Relaxed structures from a DFT study of atomic H adsorbed on Ir(211) precovered with 1.6 (EtCp) per nm²

They can include metastable forms and reference structures, such as a clean host or a free molecule. Learned potentials proposed many of the starting structures, and made any amorphous part.

A slab (C21H28Ir120), relaxed in rev-vdW-DF2 with the first 60 atoms held:
169
Lattice="13.643 0 0 -2.7286 13.3674 0 0 0 25" pbc="T T F"
Ir 6.822 0 6
Ir -0.273 1.337 6
Ir 6.276 2.674 6
Ir -0.819 4.01 6
Ir 5.73 5.347 6
Ir -1.364 6.684 6
Ir 5.184 8.02 6
Ir -1.91 9.357 6
Ir 4.639 10.694 6
Ir -2.456 12.031 6
Ir 2.183 0.446 6.788
Ir 8.732 1.782 6.788
Ir 1.637 3.119 6.788
Ir 8.186 4.456 6.788
Ir 1.091 5.792 6.788
Ir 7.64 7.129 6.788
Ir 0.546 8.466 6.788
Ir 7.094 9.803 6.788
Ir 0 11.139 6.788
Ir 6.549 12.476 6.788
Ir 11.187 0.891 7.575
Ir 4.093 2.228 7.575
Ir 10.642 3.565 7.575
Ir 3.547 4.901 7.575
Ir 10.096 6.238 7.575
Ir 3.002 7.575 7.575
Ir 9.55 8.912 7.575
Ir 2.456 10.248 7.575
Ir 9.004 11.585 7.575
Ir 1.91 12.922 7.575
Ir 0 0 8.363
Ir 6.549 1.337 8.363
Ir -0.546 2.674 8.363
Ir 6.003 4.01 8.363
Ir -1.091 5.347 8.363
Ir 5.457 6.684 8.363
Ir -1.637 8.02 8.363
Ir 4.912 9.357 8.363
Ir -2.183 10.694 8.363
Ir 4.366 12.031 8.363
Ir 9.004 0.446 9.151
Ir 1.91 1.782 9.151
Ir 8.459 3.119 9.151
Ir 1.364 4.456 9.151
Ir 7.913 5.792 9.151
Ir 0.819 7.129 9.151
Ir 7.367 8.466 9.151
Ir 0.273 9.803 9.151
Ir 6.822 11.139 9.151
Ir -0.273 12.476 9.151
Ir 4.366 0.891 9.938
Ir 10.914 2.228 9.938
Ir 3.82 3.565 9.938
Ir 10.369 4.901 9.938
Ir 3.274 6.238 9.938
Ir 9.823 7.575 9.938
Ir 2.729 8.912 9.938
Ir 9.277 10.248 9.938
Ir 2.183 11.585 9.938
Ir 8.732 12.922 9.938
Ir 13.343 1.332 10.724
Ir 6.25 2.661 10.726
Ir 12.797 4.003 10.719
Ir 5.7 5.349 10.711
Ir 12.252 6.684 10.719
Ir 5.157 8.016 10.718
Ir 11.714 9.353 10.717
Ir 4.612 10.696 10.731
Ir 11.166 12.022 10.724
Ir 4.073 13.358 10.723
Ir 1.617 3.109 11.446
Ir 7.607 7.124 11.449
Ir 2.168 0.434 11.453
Ir 8.707 1.764 11.485
Ir 8.153 4.44 11.461
Ir 1.057 5.79 11.454
Ir 0.517 8.473 11.477
Ir 7.067 9.806 11.453
Ir -0.019 11.128 11.479
Ir 6.529 12.483 11.48
Ir 11.187 0.886 12.286
Ir 4.099 2.224 12.297
Ir 10.653 3.541 12.285
Ir 3.548 4.882 12.277
Ir 10.103 6.237 12.257
Ir 3.006 7.592 12.275
Ir 9.555 8.922 12.258
Ir 2.456 10.256 12.287
Ir 9.017 11.596 12.292
Ir 1.92 12.924 12.33
Ir -0.001 0.004 13.131
Ir 6.551 1.329 13.107
Ir -0.543 2.673 13.134
Ir 5.99 4.023 13.092
Ir 12.54 5.333 13.136
Ir 5.449 6.685 13.146
Ir 12.002 8.018 13.124
Ir 4.909 9.356 13.125
Ir -2.179 10.701 13.126
Ir 4.372 12.031 13.138
Ir 1.853 1.78 13.748
Ir 8.422 3.148 13.779
Ir 1.331 4.452 13.768
Ir 7.88 5.797 13.774
Ir 0.784 7.088 13.755
Ir 7.334 8.446 13.774
Ir 6.8 11.096 13.761
Ir -0.307 12.498 13.764
Ir 8.952 0.447 13.921
Ir 0.213 9.782 13.898
Ir 10.262 4.927 14.498
Ir 3.169 6.213 14.487
Ir 9.726 7.538 14.52
Ir 9.186 10.185 14.521
Ir 4.302 0.911 14.591
Ir 10.846 2.252 14.56
Ir 3.723 3.592 14.602
Ir 2.644 8.847 14.555
Ir 2.094 11.57 14.568
Ir 8.654 12.86 14.556
H 9.937 8.973 15.609
H 7.321 3.046 15.823
C 9.177 0.507 16.101
C 0.39 9.79 16.075
H 5.518 9.327 16.198
H -2.092 12.954 16.211
C 9.883 1.802 16.408
C 1.48 8.802 16.369
C 1.02 11.116 16.376
C 7.49 12.833 16.373
H 8.171 0.347 16.513
C 3.529 1.384 16.55
C 3.086 2.808 16.547
H 6.582 5.351 16.48
H -0.616 9.588 16.467
C 4.977 1.397 16.615
C 11.277 1.54 16.644
C 11.493 0.076 16.675
C 5.412 2.782 16.681
C 4.259 3.634 16.716
H 1.254 7.789 16.709
C 2.715 9.482 16.682
C 2.421 10.934 16.658
H 7.222 11.827 16.702
H 0.424 11.952 16.74
H 9.368 2.667 16.821
H 2.08 3.11 16.836
C 6.812 3.217 16.822
H 2.898 0.6 16.966
H 5.604 0.584 16.985
H 11.96 2.238 17.131
H 4.275 4.659 17.08
C 7.019 4.67 17.229
C 5.208 9.513 17.238
H 3.045 11.649 17.198
C -2.391 13.253 17.229
H 0.433 0.981 17.293
H 8.092 4.907 17.289
H 3.866 7.814 17.346
H 5.201 10.604 17.392
H 9.751 11.703 17.41
H 7.326 2.52 17.508
C 3.833 8.905 17.51
C 9.826 12.797 17.525
H 5.968 9.082 17.907
H -1.691 12.807 17.953
H 6.563 4.885 18.208
H 3.568 9.058 18.576
H 9.582 13.024 18.582

A slab (C21H28Ir120), relaxed in rev-vdW-DF2 with the first 60 atoms held:
169
Lattice="13.643 0 0 -2.7286 13.3674 0 0 0 25" pbc="T T F"
Ir 6.822 0 6
Ir -0.273 1.337 6
Ir 6.276 2.674 6
Ir -0.819 4.01 6
Ir 5.73 5.347 6
Ir -1.364 6.684 6
Ir 5.184 8.02 6
Ir -1.91 9.357 6
Ir 4.639 10.694 6
Ir -2.456 12.031 6
Ir 2.183 0.446 6.788
Ir 8.732 1.782 6.788
Ir 1.637 3.119 6.788
Ir 8.186 4.456 6.788
Ir 1.091 5.792 6.788
Ir 7.64 7.129 6.788
Ir 0.546 8.466 6.788
Ir 7.094 9.803 6.788
Ir 0 11.139 6.788
Ir 6.549 12.476 6.788
Ir 11.187 0.891 7.575
Ir 4.093 2.228 7.575
Ir 10.642 3.565 7.575
Ir 3.547 4.901 7.575
Ir 10.096 6.238 7.575
Ir 3.002 7.575 7.575
Ir 9.55 8.912 7.575
Ir 2.456 10.248 7.575
Ir 9.004 11.585 7.575
Ir 1.91 12.922 7.575
Ir 0 0 8.363
Ir 6.549 1.337 8.363
Ir -0.546 2.674 8.363
Ir 6.003 4.01 8.363
Ir -1.091 5.347 8.363
Ir 5.457 6.684 8.363
Ir -1.637 8.02 8.363
Ir 4.912 9.357 8.363
Ir -2.183 10.694 8.363
Ir 4.366 12.031 8.363
Ir 9.004 0.446 9.151
Ir 1.91 1.782 9.151
Ir 8.459 3.119 9.151
Ir 1.364 4.456 9.151
Ir 7.913 5.792 9.151
Ir 0.819 7.129 9.151
Ir 7.367 8.466 9.151
Ir 0.273 9.803 9.151
Ir 6.822 11.139 9.151
Ir -0.273 12.476 9.151
Ir 4.366 0.891 9.938
Ir 10.914 2.228 9.938
Ir 3.82 3.565 9.938
Ir 10.369 4.901 9.938
Ir 3.274 6.238 9.938
Ir 9.823 7.575 9.938
Ir 2.729 8.912 9.938
Ir 9.277 10.248 9.938
Ir 2.183 11.585 9.938
Ir 8.732 12.922 9.938
Ir 13.35 1.328 10.723
Ir 6.249 2.669 10.724
Ir 12.799 3.998 10.726
Ir 5.703 5.339 10.72
Ir 12.248 6.686 10.711
Ir 5.158 8.021 10.718
Ir 11.706 9.352 10.717
Ir 4.619 10.691 10.718
Ir 11.161 12.033 10.731
Ir 4.072 13.358 10.723
Ir 8.166 4.446 11.446
Ir 0.513 8.46 11.45
Ir 2.16 0.454 11.48
Ir 8.717 1.77 11.453
Ir 1.614 3.103 11.486
Ir 1.06 5.776 11.463
Ir 7.606 7.128 11.453
Ir 7.065 9.81 11.477
Ir -0.028 11.141 11.451
Ir 6.527 12.465 11.48
Ir 11.197 0.892 12.33
Ir 4.092 2.227 12.286
Ir 10.648 3.562 12.297
Ir 3.561 4.886 12.294
Ir 10.098 6.219 12.278
Ir 3.008 7.564 12.255
Ir 9.553 8.929 12.274
Ir 2.464 10.25 12.259
Ir 9.004 11.594 12.287
Ir 1.918 12.941 12.281
Ir 0.009 -0.001 13.139
Ir 6.549 1.341 13.129
Ir 13.098 2.663 13.106
Ir 6.006 4.01 13.135
Ir 12.542 5.36 13.092
Ir 5.455 6.672 13.124
Ir 11.998 8.023 13.146
Ir 4.908 9.358 13.126
Ir 11.456 10.692 13.123
Ir 4.36 12.036 13.141
Ir 8.402 3.117 13.748
Ir 8.968 0.466 13.764
Ir 1.325 4.481 13.782
Ir 7.884 5.789 13.768
Ir 0.784 7.136 13.774
Ir 7.334 8.426 13.755
Ir 0.24 9.786 13.776
Ir -0.29 12.431 13.759
Ir 1.859 1.782 13.922
Ir 6.763 11.12 13.895
Ir 3.169 6.258 14.519
Ir 9.719 7.551 14.487
Ir 2.624 8.906 14.52
Ir 2.093 11.516 14.498
Ir 4.291 0.823 14.554
Ir 10.85 2.247 14.591
Ir 3.754 3.584 14.562
Ir 10.276 4.928 14.601
Ir 9.191 10.184 14.555
Ir 8.642 12.907 14.569
H 3.387 7.667 15.605
H 0.236 4.373 15.814
C 2.088 1.837 16.103
C 6.935 11.127 16.073
H 7.193 0.929 16.213
H -1.58 10.66 16.206
C 3.128 0.793 16.372
C 2.797 3.13 16.411
C 8.022 10.138 16.367
C 7.567 12.453 16.375
H 1.083 1.679 16.515
C 9.644 4.149 16.549
H -0.494 6.681 16.478
H 5.928 10.927 16.462
C 10.083 2.723 16.552
C 11.531 2.731 16.615
C 4.192 2.864 16.643
C 4.404 1.4 16.672
C 11.971 4.114 16.68
C 10.821 4.971 16.713
H 7.795 9.125 16.706
C 9.258 10.816 16.682
C 8.967 12.269 16.659
H 0.129 13.155 16.699
H 6.972 13.289 16.739
H 2.286 3.996 16.826
C -0.271 4.545 16.816
H 8.64 4.455 16.841
H 9.45 1.942 16.97
H 12.156 1.916 16.983
H 4.878 3.562 17.127
H 10.842 5.997 17.075
C 6.891 1.211 17.235
C -0.057 5.997 17.224
C -1.892 10.845 17.245
H 9.592 12.982 17.2
H 6.984 2.306 17.317
H 1.016 6.229 17.282
H 10.408 9.146 17.347
H -1.9 11.936 17.401
H 2.665 13.023 17.393
C 5.465 0.749 17.52
H 0.244 3.845 17.499
C 10.375 10.236 17.512
H -1.136 10.412 17.916
H 7.59 0.756 17.954
H -0.51 6.212 18.205
H 5.217 0.962 18.579
H 10.107 10.388 18.578
